PBEsol ΔSCF on r2SCAN+rVV10 geometries run on bare m-HfO2(001) surface, surface Hf atom (bonded to 6 O, and to N of the adsorbate; 1.0 Å below the adsorbate-free surface's top heavy atom) beside intact adsorbed N2H4, adsorbate coverage of 0.95 per nm² (remark: its lab check passed, but had no case like this; the surface is metastable, as it has a lower form; less sure for a transition metal in a compound) finished: Hf 4f7/2 core-level shift with respect to the substrate line = 0.10 eV
r2SCAN molecular dynamics run on Sb2Te3, recoiling Te atom, tetradymite structure, bonded to 3 Sb, 140-atom cell at 0 K, at r2SCAN+rVV10's lattice, kicked along [-1 0.34 0.66 -0.45], 100° from pointing at a bonded neighbour, on a line that passes 1.7 Å from the Te atom 3.5 Å ahead, one trajectory after a recoil of 17.2 eV finished: distance of the primary knock-on atom (PKA) from its initial position at 7.4 fs = 0.38 angstrom, distance of the primary knock-on atom (PKA) from its initial position at 11.86 fs = 0.60 angstrom, distance of the primary knock-on atom (PKA) from its initial position at 16.37 fs = 0.83 angstrom, distance of the primary knock-on atom (PKA) from its initial position at 23.24 fs = 1.16 angstrom, distance of the primary knock-on atom (PKA) from its initial position at 35.16 fs = 1.72 angstrom, distance of the primary knock-on atom (PKA) from its initial position at 51.6 fs = 2.38 angstrom
r2SCAN+rVV10 run on amorphous SiOCN with 11% H (modelled as Si40O40N18C10H14), reaction Si-O + CH3OH → Si-OCH3 + H-O of one molecule with one Si-O bond, at one 1.68 Å bond picked for a low product, with the attacked Si bonded to 2 O, 1 N and 1 C, and the leaving O to 2 Si at an angle of 153° to the bond (remark: this method missed its lab check on reaction energies; the glass is a bond-switching model) finished: reaction Gibbs energy at 25 °C and 1 bar partial pressure of each gas = -0.32 eV, reaction Gibbs energy at 400 °C and 1 bar partial pressure of each gas = 0.35 eV, reaction Gibbs energy at 900 °C and 1 bar partial pressure of each gas = 1.21 eV
PBEsol ΔSCF on r2SCAN+rVV10 geometries run on TaN(100) (cubic, clean, distorted), N atom (bonded to 3 H, and to Ta of the surface) of intact adsorbed NH3, adsorbate coverage of 0.65 per nm² (remark: not checked against measurements; the thin slab distorts; the surface is metastable, as it has a lower form; the slab is probably too thin, so it may be 0.4 eV off) finished: shift in N 1s core ionisation energy (binding energy plus adsorbate-free surface work function) relative to nitrogen attached to 3 H in NH3 gas = -1.07 eV
r2SCAN+rVV10 run on monoclinic (P21/c) Hf0.5Zr0.5O2 with La on 3.12% of the cation sites and H on 1.56% of the anion sites, stress-free, one quasi-random Zr16Hf15LaO63H cell finished: average effective coordination number of La = 6.6, d_mean(La), bond length = 2.330 angstrom, average effective coordination number of Hf = 6.7, d_mean(Hf), bond length = 2.127 angstrom, average effective coordination number of Zr = 6.7, d_mean(Zr), bond length = 2.141 angstrom
LAK on r2SCAN geometries run on amorphous InZnO_x (In/Zn = 1/1), Zn atom (bonded to 4 O; 3.33 Å from the defect) at an O vacancy holding two H (charge +2; as one H on metal and a hydroxyl; the missing O was bonded to 3 In and 1 Zn; nearest metals Zn at 1.8 Å, In at 2.2 Å, In at 2.3 Å, In at 2.8 Å and In at 3.0 Å) (remark: such values missed their lab check; a learned potential made the glass; the sign means little, as η is near 1) finished: ⁶⁷Zn quadrupole coupling constant (C_Q) = -17.3 MHz
transition-state theory on RPBE//r2SCAN+rVV10 run on Ge(001)-(2×1), bare except at the reaction site, reaction NH2* → NH* + H* (decomposition of an adsorbed fragment; the group's H moves to a surface Ge atom that is three or more bonds from its site, and its N atom bonds to a surface Ge atom that is bonded to its site) at the two atoms of one dimer (Ge-NH2 and Ge-H), 2.56 nm² slab cell (remark: r2SCAN+rVV10 missed its lab check on barriers) finished: base-10 logarithm of the barrier-crossing rate constant in s⁻¹ at 300 °C = -3.9, base-10 logarithm of the barrier-crossing rate constant in s⁻¹ at 400 °C = -1.6, base-10 logarithm of the barrier-crossing rate constant in s⁻¹ at 500 °C = 0.2
HSE06 on r2SCAN+rVV10 geometries run on anatase-type TiO2 with Ti-site co-doping by 2 Ga and 1 Mo per 16 formula units, relaxed to zero stress, lowest-energy configuration sampled (remark: the same calculation in r2SCAN+rVV10 missed its lab check; these methods wrongly put other TiO2 phases below rutile) finished: relative phase energy E − E(rutile) = -57.0 meV per formula unit
DD-RSH-CAM run on InAl3As4 in P-43m, #215, Fe at the In position, chemically ordered alloy (remark: this method missed its lab check on levels) finished: emission linewidth at 300 K for electron capture by the 0 charge state = 0.22 eV
transition-state theory with Eckart tunneling on ωB97M-V//ωB97X-D3(BJ) run on gas-phase reaction Mo(cyclo[CH2CHCHCHCHCHCH])(CO)2 + Si(OH)(OSiH3)3 → MoH(OSi(OSiH3)3)(cyclo[CH2CHCHCHCHCHCH])(CO)2, second reactant: a molecular model of a lone silanol; surface modeled: silica (remark: not checked against measurements; overstated, as the saddle lies below the reactants) finished: log10 rate constant (cm3 molecule-1 s-1, 100 °C, high-P limit) = -16.5, log10 rate constant (cm3 molecule-1 s-1, 200 °C, high-P limit) = -16.6, log10 rate constant (cm3 molecule-1 s-1, 300 °C, high-P limit) = -16.7, log10 rate constant (cm3 molecule-1 s-1, 400 °C, high-P limit) = -16.7
ωB97M-V/C-PCM//B3LYP-D4 run on aqueous cleavage of the Si-Si bond of Si(OH)F-Si on an edge of a ten-atom cage cut from silicon and capped with H, as on a (100) face (a cluster model of silicon) by acid hydrolysis with H3O⁺, with 3 extra explicit water molecules and 1 M etchant, via an associative route (remark: this method missed its lab check; the change with temperature is unreliable; probably too high, as the hydronium must stay beside the bond) finished: log10(k_Eyring/s⁻¹) per bond at 80 °C with 1 mol/L etchant = -10.1, log10(k_Eyring/s⁻¹) per bond at 160 °C with 1 mol/L etchant = -7.9
TASK run on an As dangling bond (backed by one Al, one Ga and one In) with added S near the interface of Al2O3 on As-terminated In0.5Ga0.5As(001), 0.8 Å into the In0.5Ga0.5As from interface 2, the lower As-terminated (001) face of In0.5Ga0.5As against Al2O3 (remark: one site in one model; shallow levels aren't counted; a lower structure may be missing; the passivant also bonds to other atoms; a nearby site is lower; a lower state of another sort isn't counted) finished: equilibrium charge state with E_F = E_VBM of In0.5Ga0.5As = 0.00 e, stable charge q at the In0.5Ga0.5As conduction-band edge Fermi level position = -1 e